compound & symmetry & case & functional & result & experimental value \\
\hline
SbSeCl & P321 & - & r2SCAN+D4 & ρ 4.28 g cm⁻³; decomposition energy (negative if stable) 59 meV/atom & - \\
InLaSe2 & R-3m & - & r2SCAN+rVV10 & magnetization M 0.00 μB per atom & - \\
Al3PSe3 & Cmc21 & (100) surface & DFT (r2SCAN) & ionization energy 5.82 eV & - \\
Rb2UO4 (rubidium uranate) & I4/mmm & - & DFT (r2SCAN) & shear modulus 27 GPa; Young's modulus 70 GPa & - \\
Ti3Pt2CuInSn2 & Imm2 & (101) surface & DFT (r2SCAN) & surface formation energy 1.57 J/m² & - \\
BaSrTe2O6 & P21 & - & r2SCAN+rVV10 & magnetization M 0.00 μB per atom & - \\
MnMg5O6 & C2/m & - & r2SCAN+U & ρ 3.92 g cm⁻³; decomposition energy (negative if stable) 16 meV/atom & - \\
BAs (boron arsenide) & P63mc & - & r2SCAN+rVV10 & shear modulus 139 GPa; Young's modulus 315 GPa & BAs (cubic, F-43m): Young's modulus = 388 GPa (single crystal); BAs (zincblende, F-43m): shear modulus = 128 GPa (single crystal, averaged) \\